Simulation summary

Calculations on BeCu2Br4 (I-42m) with BEEF-vdW yield a direction-averaged hole mass m<sub>h</sub> (harmonic mean) of 1.501 m_e.

Calculations on monoclinic Cs<sub>2</sub>ScAlTe<sub>4</sub> (C2, No. 5) with HSE yield a direction-averaged hole mass m<sub>h</sub> (harmonic mean) of 1.017 m_e and an energy of mixing ΔE<sub>mix</sub> (reference states: CsAlTe<sub>2</sub> and CsScTe<sub>2</sub>, both in space group C2/c) of -16.73 meV/atom.

Calculations on cubic Li<sub>2</sub>TlP (Fm-3m, No. 225) with mTASK yield a direction-averaged hole mass m<sub>h</sub> (harmonic mean) of 0.065 m_e.

Calculations on K2CdSnCl6 (R-3) with GGA-PBEsol yield a direction-averaged hole mass m<sub>h</sub> (harmonic mean) of 0.853 m_e, a G<sub>Hill</sub> of 8.09 GPa, an E<sub>VRH</sub> of 22.11 GPa, an elastic modulus C<sub>11</sub> of 46.07 GPa, an elastic modulus C<sub>12</sub> of 28.02 GPa and an elastic modulus C<sub>13</sub> of 20.65 GPa.

With vdW-DF, we obtain for tetragonal ordered CsAgSe<sub>0.5</sub>Te<sub>0.5</sub> (P4mm, No. 99) (remark: doubtful) a direction-averaged hole mass m<sub>h</sub> (harmonic mean) of 0.706 m_e.

With LDA (VWN), we obtain for tetragonal Cu<sub>2</sub>ZnI<sub>4</sub> (P-42m, No. 111) a direction-averaged hole mass m<sub>h</sub> (harmonic mean) of 0.541 m_e.

Calculations on cubic SrGeF<sub>6</sub> (Fm-3m, No. 225) with DFT-LDA (remark: doubtful) yield a direction-averaged hole mass m<sub>h</sub> (harmonic mean) of 6.731 m_e.

With mTASK, we obtain for monoclinic ordered Mg<sub>0.5</sub>Cd<sub>0.5</sub>HOF (Pm, No. 6) (remark: doubtful) a direction-averaged hole mass m<sub>h</sub> (harmonic mean) of 2.111 m_e.